First-principles data

Calculations on a Se vacancy with added H near the interface of amorphous HfO2 on monolayer WSe2 (1.6 Å into the monolayer WSe2 from interface 1) with HISS (remark: one site in one model; the passivant doesn't stay bonded at the defect; its depth differs with its charge; the same calculation in HSE06 missed its lab check) yield an energy separation from the monolayer WSe$_2$ VBM up to the (+1/0) transition level of 0.61 eV.
Calculations on a non-bridging O bonded to one Al near the a-Al$_2$O$_3$/1L WSe$_2$ interface (1.2 Å into the amorphous Al2O3 from interface 2) with TASK (remark: one site in one model; one charge is only metastable; not converged with the cell's size; the same calculation in HSE06 missed its lab check) yield an energy separation from the monolayer WSe$_2$ VBM up to the (+1/0) transition level of -1.62 eV.